- Hf₂MoRu (#123): DFT-PBEsol average DOS within approximately ±0.2 eV of the Fermi level 0.970 states/eV per atom, Fermi-surface average of vF 4.632 10⁵ m/s, modulus of rigidity (Hill average) 72.14 GPa, isotropic Young's modulus in the Voigt–Reuss–Hill (VRH) scheme 192.4 GPa, elastic stiffness c11 278.6 GPa, elastic stiffness c12 166.7 GPa
- Zn2Sc2Zr (I4/mmm): DFT-PBEsol cell volume per atom 19 Å³/atom
- Be₃MgCd₂Se₆ (#5): DFT-HSE06 calculated electronic band gap 2.9 eV
- Ni₂CuIn (#123): DFT-HSE06 (remark: doubtful: it includes the strain energy of another functional's geometry) E_form -0.1 eV atom⁻¹